Computed values

We ran HSE06 ΔSCF on a Si atom (bonded to 2 Si at 2.32 to 2.35 Å and 1 Ge at 2.39 Å; 2.4 Å from the defect's centre; 4.6 Å into the Si0.75Ge0.25 from the interface) at a Si vacancy (charge -1; spin moment 1 μB; 4.5 Å into the Si0.75Ge0.25 from the interface) in a stack of SiO2/Si0.75Ge0.25(110) strained to Si (remark: atoms' shifts narrowly missed their lab check; one small model of the interface; the mean of any spin-split line; includes a move of the unpaired electrons, which photoemission may not show; the frozen core made Si's shifts 12% too large in test molecules) and found that its Si 2p XPS peak shift towards higher binding energy from the mean peak position inside defect-free Si0.75Ge0.25 is -0.91 eV.

We ran transition-state theory on rev-vdW-DF2//r²SCAN+rVV10 on the reaction O-H* + HfCl4 → O-HfCl3* + HCl at a full inhibitor layer of acetic acid (bound by AcOH + OH* → C2H3O2* + H2O; 3.9 per nm²), less one molecule per cell, on OH-terminated amorphous Ta2O5 (4.7 OH nm⁻²) (lateral cell area 1.27 nm², under 10 Pa of gas) (remark: not checked against measurements; one patch of a glass that a learned potential made; other bonds change too; the slab has a lower form; with estimated vibrations) and found that its log10 of the net turnover frequency in s⁻¹ at 150 °C, neglecting competing reactions is 4.2, its log10 of the net turnover frequency in s⁻¹ at 250 °C, neglecting competing reactions is 4.1 and its log10 of the net turnover frequency in s⁻¹ at 350 °C, neglecting competing reactions is 4.1.

We ran rev-vdW-DF2 on the surface reaction MoI2(ads) + H(ads) → MoI(ads) + HI(ads) on Mo/N-terminated β-Mo2N(001) (remark: this method puts whole depositions too far uphill; the program warned about an electronic state) and found that its reaction energy for separately adsorbed reactants and products is 2.21 eV.

When the reaction SiH2OH* → SiH2* + OH* on Si-terminated tetragonal WSi2(112) is calculated with rev-vdW-DF2 (remark: this method missed its lab check), the activation barrier relative to the adsorbed reactant is 0.07 eV.

When layered hexagonal AlN doped with 16.7 cat% Sb, held flat (fully relaxed Al40Sb8N48 supercell, one special quasi-random structure) is calculated with HSE06 on r²SCAN+rVV10 geometries (remark: this method missed its lab check), the calculated energy band gap (counting any defect levels) is 1.33 eV.

We ran r²SCAN+rVV10 on a surface N atom (bonded to 3 Al, and to Si of the adsorbate; level with the adsorbate-free surface's top heavy atom) beside reacted SiH4 (split into SiH3 (on N) and H (on Al)) on clean (10-10) surface of AlN (adsorbed at a surface density of 1.08 × 10¹⁴ per cm²) (remark: other products may be lower) and found that its length of the shortest nitrogen–aluminum bond is 1.91 Å, its d_max(N–Al) is 1.96 Å and its interatomic distance of the N-Si bond (substrate to adsorbate) is 1.72 Å.

We ran r²SCAN+rVV10 on initially bare TiN(100) after substitution of 1.4 N/nm² by O (simulation cell with a 0.71 nm² cross-section parallel to the surface) (remark: from a provisional projection) and found that its average O–Ti ICOHP of added O bonded to 5 Ti is -2.35 eV and its average covalent bond order ICOBI between O and Ti for newly added O bonded to 5 Ti is 0.31.

When the Sr + Te system (two neutral atoms in free space) (lowest-energy electronic state found) is calculated with scalar-relativistic r²SCAN, the excitation energy from the lowest to the next electron configuration found at 0.3 Å is 0.30 eV, the excitation energy from the lowest to the next electron configuration found at 0.35 Å is 0.75 eV, the excitation energy from the lowest to the next electron configuration found at 0.4 Å is 0.47 eV, the excitation energy from the lowest to the next electron configuration found at 0.5 Å is 0.52 eV, the excitation energy from the lowest to the next electron configuration found at 0.6 Å is 0.48 eV and the excitation energy from the lowest to the next electron configuration found at 0.7 Å is 0.82 eV.

When the gas-phase reaction Ir(acac)3 + H2 → IrH(acac)2 + Hacac (acac: acetylacetonato) is calculated with ωB97M-V//PBE0-D3(BJ) (remark: not checked against measurements), the ΔH_rxn at 298 K is 77.7 kJ mol⁻¹, the ΔrG (298 K, 1 bar) is 47 kJ mol⁻¹, the ΔrG (500 K, 1 bar) is 24 kJ mol⁻¹ and the ΔrG (700 K, 1 bar) is 2 kJ mol⁻¹.

When (dimethylamino)dimethyl(octyl)silane adsorbed on amorphous Si3N4 with surface densities of 4.3 NH2 and 4.3 NH per nm² (lateral cell area 2.33 nm², under 10 Pa of gas) is calculated with transition-state theory on r²SCAN+rVV10 (remark: not checked against measurements; one patch of a glass that a learned potential made; the slab has a lower form), the log10 θeq of the intact molecule at 250 °C, neglecting reactions is -6.4.

We ran r²SCAN on an unsupported nanowire of diameter 0.84 nm with its axis along [100], made of cubic RhSi (space group P213, No. 198) (20 atoms/cell, cell formula Rh10Si10) and found that its DOS at EF is 0.412 states/(eV atom).

When an O atom (neighbours Zn at 1.86 Å (which has 4 O), Zn at 1.89 Å (4 O), In at 2.05 Å (3 O); 3.53 Å from the defect) at an O vacancy (charge +1; the missing O was bonded to 2 In and 2 Zn; nearest metals In at 2.0 Å, Zn at 2.1 Å, In at 2.2 Å, Zn at 2.6 Å and Ga at 3.6 Å) in amorphous In-Ga-Zn oxide (In:Ga:Zn = 5:1:6) is calculated with LAK on r²SCAN geometries (remark: a learned potential made the glass; this form is never the stable one in HSE06), the integrated s spin density within the atom's PAW sphere is 0.003 electrons and the p spin population ρp inside the atom's PAW sphere is 0.051 electrons.

When the gas-phase conversion of MoOF4 to MoO(SiH3)F3 via silylation by SiH4 with release of HF is calculated with PW6B95-D3(BJ)//ωB97X-D3(BJ) (ωB97X-V for some structures) (remark: not checked against measurements), the ΔH‡(298 K) relative to separated reactants on the singlet surface is 180.5 kJ mol⁻¹.

We ran PBEsol + Landauer transport on the Σ21 (4-21)[11-2] symmetric tilt grain boundary in bcc Nb (remark: the same calculation in r2SCAN missed its lab check) and found that its resistance-area product is 0.555 fΩ m², its R̄ is 51.5 % and its area-normalised Landauer conductance, G/A is 0.9281 ×10¹⁵ S/m².

When wurtzite AlN co-doped with Mg (8.33% of cation sites) and Hf (8.33% of cation sites) ((0001) growth plane, +2% biaxial strain, disorder represented by a single quasi-random Al40Mg4Hf4N48 supercell) is calculated with LDA (remark: the same calculation in r2SCAN+rVV10 missed its lab check), the in-plane optical dielectric constant (perpendicular to c) is 4.85 and the electronic dielectric constant along [0001] is 5.14.

When a Ni interstitial in alpha-AlF3 (chemical potentials referenced to the elemental phases) is calculated with rev-vdW-DF2 with HSE06 band edges (remark: a lower state may be missing; not checked against measurements), the formation energy ΔEf with the Fermi level at the center of the bandgap is 3.60 eV and the most stable charge state with the Fermi level at midgap is 1 e.